First-principles data

Formula & Space group & System & Theory & Result \\
\hline
YLaAl2Si2 & P-3m1 & - & PET-OMAD-S (machine-learned potential) & lowest zone-center optical phonon frequency (negative if imaginary) 119.3 cm-1 \\
A15 V$_3$Al & - & uniaxial strain ∥ [110]: -0.75% & DFT (PBEsol) & average volume per atom 13 Å³/atom \\
Al5 Sn1 & Cmmm & - & PET-MAD-S 1.6 (machine-learned potential) & bulk modulus B$_0$ 79 GPa \\
Cu2 In3 Sc1 & P6/mmm & - & hybrid DFT (HSE06) & lowest zone-center optical phonon frequency (negative if imaginary) -57.92 cm-1 \\
F6 Li1 Lu1 Rb2 & Fm$\bar{3}$m & - & DFT (r2SCAN) & calculated energy band gap 7.2 eV \\
wurtzite-kesterite Ag$_2$ZnSnS$_4$ & - & - & DFT (r2SCAN) & average volume per atom 23 Å³/atom \\
Cs1 Fe2 O4 Rb3 & Amm2 & - & r²SCAN+rVV10 & maximum local spin moment 3.112 μB \\
Pb3 Se1 Sn2 Te4 & I4mm & - & hybrid DFT (HSE06) & average volume per atom 33 Å³/atom \\